Formula	Symmetry	Case	Theory	Remark	Result
wurtzite AlN	P63mc	Hf on Al's site next to a vacancy of N, net spin 1 μB at charge +3 and 0 μB at charge +2	HSE06	the pair isn't bound at some charges	ΔQ (+3/+2) 3.07 amu^½ Å; largest atomic displacement between the +3 and +2 charge states 0.48 Å
rhombohedral lanthanum aluminum oxide	R-3c	zinc interstitial defect	G0W0 from r²SCAN + r²SCAN relaxation energies	a lower state may be missing; r2SCAN misplaces the host's 4f levels; the host's gap may be too narrow; not converged with the cell's size; not checked against measurements	ε(+/2+) − E_v 4.69 eV
wurtzite zinc(II) oxide	P63mc	defect pair of substitutional silver on the zinc site and substitutional tin on the zinc site, charge +2, spin 1/2, about C1 symmetry, nucleus: Zn with 4 O at 1.96 to 1.98 Å, 3.44 Å from the atom with the most spin	DD-PBE0 on HSE06 geometries	the isotropic part lacks core polarization	isotropic part of the zinc-67 hyperfine coupling -5.91 MHz; ⁶⁷Zn anisotropic hyperfine constant b (A∥ = a + 2b) -0.69 MHz
In-Ga-Zn oxide (amorphous, 1:1:2 metal atomic ratio)	-	Zn atom (bonded to 4 O; 2.70 Å from the defect) at interstitial H (charge +1; as a hydroxyl; nearest metals Ga at 2.5 Å, In at 2.7 Å, Zn at 2.7 Å, Zn at 2.7 Å and Zn at 2.9 Å)	r2SCAN	not checked against measurements; a learned potential made the glass; without the cell's charged background, about 0.2 eV higher per unit of positive charge; with the core hole its sign may differ	Zn 1s binding energy shift in the initial-state approximation, relative to the Zn mean in the pristine film 0.34 eV; initial-state chemical shift of the Zn 1s XPS binding energy from the same atom's defect-free value 0.35 eV